r²SCAN+rVV10 run on antipolar o-HfO₂ (Pbca) with 18.8% Eu cation substitution compensated by 4.69% vacancies on the O sublattice, no applied stress, one SQS realization with cell contents Hf₂₆Eu₆O₆₁ (remark: a more distorted form of the stress-free antipolar phase is lower) finished: average Bader charge per Eu atom = 2.21 e, average Bader charge per Hf atom = 2.72 e, average Bader charge per O atom = -1.38 e